Calculated properties

the gas-phase reaction Hf(NMe2)3(O2CH) → HfH(NMe2)3 + CO2 was studied in transition-state theory on ωB97M(2)//PBE0-D3(BJ) (remark: not checked against measurements), where its log10 of the high-pressure-limit rate constant in s⁻¹ at 200 °C equals -7.0, its log10 of the high-pressure-limit rate constant in s⁻¹ at 300 °C equals -3.4 and its log10 of the high-pressure-limit rate constant in s⁻¹ at 400 °C equals -0.9.

Within r2SCAN+rVV10, MoCl5 on β-Si3N4(0001) with surface coverages of 6.0 OH/nm² and 6.0 NH/nm² (undissociated, 0.67 molecules/nm²) (remark: the surface is metastable, as it has a lower form; a bond of the surface opens) is found to have a net Bader charge of the adsorbate of -0.29 e, a vacuum level shift upon adsorption of 0.37 eV and a modulus of the adsorbate's Hirshfeld-projected spin magnetic moment of 1.01 μB.

Within r2SCAN+rVV10//rev-vdW-DF2, the reaction MoF2* + H* → MoF* + HF* on Mo/N-terminated β-Mo2N(001) (remark: the same calculation in rev-vdW-DF2 missed its lab check) is found to have an E_act vs. separately adsorbed reactants of 2.03 eV.

tetragonal (P42/nmc) HfO2:Ba with Ba at a cation-site fraction of 3.12% and compensating V_O at an O-site fraction of 1.56% (polar-phase (111) in-plane lattice, ε∥ = +3%, this phase in its lowest-energy epitaxial orientation, single quasirandom Hf31BaO63 supercell) was studied in r2SCAN+rVV10 (remark: not checked against measurements; the tetragonal cell is distorted, and is tetragonal only on average), where its mean optical dielectric constant equals 4.64.